DFT-r2SCAN run on monoclinic Ga₂O₃, complex formed by Al at the Ga position and a vacant O site (Al_Ga–Va_O), mean bond lengths 1.91 Å to the 3 Ga neighbours of the O site and 2.00 Å to the 6 O neighbours of the Ga site, net magnetization 1 μB at charge +1 and 0 μB at charge 0, metastable configuration of charge 0 (remark: one charge is never the lowest (negative U); the pair isn't bound at some charges; such values missed their lab check) finished: relaxation energy (charge +1, from the geometry of charge 0) = 1.56 eV, Huang Rhys factor (charge +1, from the geometry of charge 0) = 57, effective phonon energy (charge +1, along the +1/0 configuration coordinate) = 24 meV, relaxation energy (charge 0, from the geometry of charge +1) = 1.14 eV, Huang Rhys factor (charge 0, from the geometry of charge +1) = 42, effective phonon energy (charge 0, along the +1/0 configuration coordinate) = 22 meV
DFT-HSE06 run on diamond cubic Si in #227, complex formed by Pt at a substitutional site and interstitial Si (Pt_Si–Siᵢ), net spin moment: 1 μB for charge +1, 0 μB for charge 0 (remark: it has rearranged away from the named sites; from an extrapolated curve; such values missed their lab check) finished: relaxation energy (charge +1, from the geometry of charge 0) = 0.10 eV, Huang Rhys factor (charge +1, from the geometry of charge 0) = 3.9
DFT-r2SCAN run on wurtzite GaN in #186, complex formed by Mg at the Ga position and a vacant N site (Mg_Ga–Va_N), net spin moment: 0 μB for charge +2, 1 μB for charge +1 (remark: one charge is never the lowest (negative U); such values missed their lab check) finished: relaxation energy (charge +2, from the geometry of charge +1) = 0.74 eV, Huang Rhys factor (charge +2, from the geometry of charge +1) = 32, effective phonon energy (charge +2, along the +2/+1 configuration coordinate) = 20 meV, relaxation energy (charge +1, from the geometry of charge +2) = 0.91 eV, Huang Rhys factor (charge +1, from the geometry of charge +2) = 36, effective phonon energy (charge +1, along the +2/+1 configuration coordinate) = 22 meV
DFT-r2SCAN run on β-Si₃N₄, complex formed by Hf at the Si position and a vacant N site (Hf_Si–Va_N), N sublattice position coordinated by 3 Si atoms, mean separation 1.73 Å, total spin magnetization 0 μB (charge state +1), 1 μB (charge state 0) (remark: such values missed their lab check) finished: relaxation energy (charge +1, from the geometry of charge 0) = 0.77 eV, Huang Rhys factor (charge +1, from the geometry of charge 0) = 18, effective phonon energy (charge +1, along the +1/0 configuration coordinate) = 33 meV, relaxation energy (charge 0, from the geometry of charge +1) = 0.82 eV, Huang Rhys factor (charge 0, from the geometry of charge +1) = 19, effective phonon energy (charge 0, along the +1/0 configuration coordinate) = 36 meV